rev-vdW-DF2 run on Sn2S3Se (P1) finished: energy relative to the ordered P-1 structure = 1.958 meV atom⁻¹
DFT-PBEsol run on orthorhombic K4AuI2Cl (Cmmm) finished: energy relative to the ordered P-1 structure = 6.536 meV atom⁻¹
PBEsol+D3(BJ) run on SrCaAg2O4 (C2/c) (remark: doubtful: it includes the strain energy of another functional's geometry) finished: energy relative to the ordered P-1 structure = 1.463 meV atom⁻¹